DFT results

crystal & symmetry & functional & E_form [eV atom⁻¹] \\
\hline
Sr3Hf2S7 & I4/mmm & DFT-r2SCAN & -2.07 \\